Simulation summary

MgGa2HfO6 (R3), neutral O vacancy (site 2 of 2), 40-atom cell, from the pure elements
functional: MS-PBEl
remark: doubtful: it includes the strain energy of another functional's geometry
formation energy: 4.68 eV

tetragonal Cs2WClBr5 (I4mm), neutral W_i defect, 36-atom host supercell, chemical potentials taken from the elemental phases
functional: r2SCAN+SOC
remark: doubtful: it includes the strain energy of another functional's geometry
formation energy: 2.90 eV

rhombohedral La3ScO6 (R-3), neutral Vac_O defect (next to 1 Sc), 40-atom host supercell, chemical potentials taken from the elemental phases
functional: r2SCAN+D3(BJ)-ATM
formation energy: 7.05 eV

triclinic Si7C4Ge3 (P1), neutral Vac_Si defect (site 5 of 7), 28-atom host supercell, chemical potentials taken from the elemental phases
functional: MS0
remark: doubtful: it includes the strain energy of another functional's geometry
formation energy: 1.46 eV

rhombohedral Mg3CdZn2S6 (R3m), neutral Vac_Zn defect (site 1 of 2), 48-atom host supercell, chemical potentials taken from the elemental phases
functional: DFT (PBEsol)
formation energy: 4.36 eV

monoclinic MgZn2S2Se (Cm), neutral S_Se defect, 36-atom host supercell, chemical potentials taken from the elemental phases
functional: DFT-LDA
remark: doubtful: it includes the strain energy of another functional's geometry
formation energy: -0.43 eV

tetragonal SrZnSbF (P4/nmm), neutral Zn_i defect, 32-atom host supercell, chemical potentials taken from the elemental phases
functional: rMS-RPBEl
remark: doubtful: it includes the strain energy of another functional's geometry
formation energy: 2.25 eV

Pt3Ag5 (R-3m), neutral Ag vacancy (site 3 of 3), 32-atom cell, Pt-rich
functional: PET-MAD-S 1.6 (machine-learned potential)
formation energy: 0.85 eV

monoclinic Hg4SiSe6 (Cc), neutral Vac_Si defect, 44-atom host supercell, chemical potentials taken from the elemental phases
functional: vdW-DF-cx
remark: doubtful: it includes the strain energy of another functional's geometry
formation energy: 3.21 eV

trigonal Hf2ZrS4Te2 (P3m1), neutral Vac_Zr defect, 36-atom host supercell, chemical potentials taken from the elemental phases
functional: PET-OMAD-S (machine-learned potential)
remark: doubtful: it includes the strain energy of another functional's geometry
formation energy: 4.80 eV

triclinic Ge6SSe4Te (P1), neutral Vac_Se defect (site 2 of 4), 24-atom host supercell, chemical potentials taken from the elemental phases
functional: PET-MAD-S 1.6 (machine-learned potential)
formation energy: 1.93 eV

monoclinic In3Ga2Al3As8 (Cm), neutral Ga_In defect (site 3 of 3), 48-atom host supercell, chemical potentials taken from the elemental phases
functional: DFT-LDA
remark: doubtful: it includes the strain energy of another functional's geometry
formation energy: -0.25 eV

Pt5Pd3 (P4/mmm), neutral Pt vacancy (site 2 of 3), 32-atom cell, Pt-rich
functional: r2SCAN meta-GGA
formation energy: 0.76 eV

orthorhombic CaCuSn (Pnma), neutral Sn_Ca defect, 24-atom host supercell, chemical potentials taken from the elemental phases
functional: r2SCAN meta-GGA
formation energy: 2.29 eV

monoclinic Ta3W2Mo3P8 (Pm), neutral W_Ta defect (site 2 of 3), 32-atom host supercell, chemical potentials taken from the elemental phases
functional: HSE06 hybrid DFT
remark: doubtful: it includes the strain energy of another functional's geometry
formation energy: 1.32 eV

γ1-Cu9Al4, neutral Vac_Cu defect (site 4 of 6), 52-site supercell, μ_Al at the Al-rich limit
functional: vdW-DF3-opt1
remark: doubtful
formation energy: 0.41 eV

Mo2VO6 (P42/mnm), neutral Mo vacancy, 36-atom cell, from the pure elements
functional: r2SCAN meta-GGA
formation energy: 2.98 eV

monoclinic In2AlP2As (Cm), neutral Vac_P defect (site 3 of 4), 36-atom host supercell, chemical potentials taken from the elemental phases
functional: r2SCAN meta-GGA
remark: doubtful
formation energy: 2.92 eV

tetragonal Sr2Pt4Zn3In (P-4m2), neutral In_Sr defect, 30-atom host supercell, chemical potentials taken from the elemental phases
functional: r2SCAN+SOC
remark: doubtful: it includes the strain energy of another functional's geometry
formation energy: 2.32 eV

Ge4Si3C3 (Cm), neutral Ge vacancy (next to 1 Ge and 3 Si), 30-atom cell, from the pure elements
functional: optB86b-vdW
remark: doubtful: it includes the strain energy of another functional's geometry
formation energy: -0.90 eV

monoclinic InGa4Al3N8 (Cm), neutral Vac_N defect (site 2 of 8), 32-atom host supercell, chemical potentials taken from the elemental phases
functional: r2SCAN meta-GGA
formation energy: 5.60 eV

trigonal NaGeP (P3m1), neutral Ge_P defect, 72-atom host supercell, chemical potentials taken from the elemental phases
functional: r2SCAN+D3(BJ)-ATM
formation energy: 1.30 eV

rhombohedral HgZn3S3Se (R3m), neutral Vac_Se defect, 32-atom host supercell, chemical potentials taken from the elemental phases
functional: rev-vdW-DF2
remark: doubtful: it includes the strain energy of another functional's geometry
formation energy: 1.70 eV

monoclinic Fr2Se3 (Cc), neutral Vac_Fr defect (7-fold site), 30-site supercell, μ_Se at the Se-rich limit
functional: r2SCAN+D4
remark: doubtful: it includes the strain energy of another functional's geometry
formation energy: 0.67 eV